Ag4O3S3 in P1, triclinic, (100)-plane biaxial strain: +2%, cell clamped out of plane
functional: r2SCANh
remark: doubtful
theoretical smallest direct gap: 0.825 eV

BiF6Sc in R-3, rhombohedral
functional: HSE06
theoretical smallest direct gap: 6.939 eV

chalcopyrite ZnSnP2 in I-42d, +1.6% uniaxial strain along [001]
functional: CAM-B3LYP+SOC
theoretical smallest direct gap: 3.957 eV
total energy per atom referenced to zero strain: 1.649 meV/atom
uniaxial stress (+ tensile, − compressive): 1.456 GPa
experimental value: unstrained ZnSnP2 (I-42d): band gap 1.45 eV (298 K)

Sn3S4Se2 in C2/m, -4.5% uniaxial strain along [010], other dimensions held
functional: HSE06+D3(BJ)
theoretical smallest direct gap: 1.843 eV
total energy per atom referenced to zero strain: 21.90 meV/atom
uniaxial stress (+ tensile, − compressive): -7.209 GPa